Simulation summary

| Crystal | Space group | Case | Method | Mean density of states in a window of roughly ±0.2 eV centred on EF [states/eV per atom] | Spin polarisation near the Fermi level [%] | max. atomic spin moment ms [μ_B] |
|---|---|---|---|---|---|---|
| TiMnAg6 | P4/mmm, no. 123 | with the lattice vectors of TiMnPd6 | GGA-PBEsol | 0.868 | -20.47 | 3.878 |